First-principles data

1. Ga5P2As3 (space group Imm2), (100) surface, 3.9 Å film: GGA-PBE (remark: doubtful: it includes the strain energy of another functional's geometry) surface energy 0.5 J/m²
2. NiAgCu₂ (space group No. 11): MACE-MPA-0 (machine-learned potential) volume 13 Å³ per atom
3. W2Mo5 (space group C2/m): GGA-PBEsol lattice constant a 9.414 Å, lattice constant b 4.432 Å, lattice constant c 5.200 Å, density 13.04 g/cm³, mean distance to the nearest neighbour 2.713 Å, β of the conventional cell 95.69 °
4. YIn2GaN4 (space group Cm): SevenNet-l3i5 (machine-learned potential) volume 15 Å³ per atom
5. LiMg₃Ag₄ (space group No. 229), Al_Li defect, on 1 of 4 sublattice sites: r²SCAN (remark: doubtful: it includes the strain energy of another functional's geometry) substitution energy 0.0 eV
6. Sr₂Pt₂Cd(100) slab (space group No. 71), 4.5 Å thick: LDA density of states within about 0.2 eV of the Fermi level 0.388 states/eV per atom
7. RbLi₂H₃(11-20) slab (space group No. 164), 10.0 Å thick: HSE (remark: doubtful: the cells may differ in a second way, such as a distortion that only some of them made, so their differences needn't come from the stated change) electron affinity 0.9 eV
8. Li2NbBiO6 (space group R-3), (11-20) surface, 10.4 Å film: vdW-DF-cx (remark: doubtful: it includes the strain energy of another functional's geometry) surface energy 1.1 J/m²
9. HfZrSi₂O₈ (space group No. 8), vanadium dopant on a Si site (site 2 of 2), x_V = 12.5%: r²SCAN net spin moment of the cell 1 μB, largest spin moment on one atom 0.706 μB
10. bismuth oxyselenide(101) slab (space group No. 139), 3.7 Å thick: LDA (remark: doubtful: it includes the strain energy of another functional's geometry) surface energy 0.5 J/m²
11. Cr2SbTe (space group P-6m2), (11-20) surface, 8.0 Å film: GGA-PBEsol work function 4.5 eV
12. Au4Br3Cl (space group Imm2): PBE+D3(BJ) hole mass (harmonic mean over directions) 0.409 m_e, highest zone-centre vibration of the computed cell 298.3 cm⁻¹, energy of mixing from AuCl and AuBr in the I41/amd structure 0.044 meV/atom